Computed values

CsRbBr₂F₂ (No. 107), (100)-oriented surface, film thickness 8.3 Å; DFT-PBEsol; surface energy σ: 0.23 J/m2
InSbSe₃ (No. 156); DFT (LDA); computed E_g: 0.46 eV; vs lab value: InSbSe3 (α, orthorhombic): band gap 1.1 eV
SrCa3Cd4P6 (Cm); DFT-r2SCAN; heat of formation: -0.85 eV/atom
Nb₂TeS₂ (No. 8); DFT (LDA) (remark: doubtful: it includes the strain energy of another functional's geometry); enthalpy of mixing ΔH_mix from the C2/m end members Nb₂Te₃ and Nb₂S₃: 70.89 meV/atom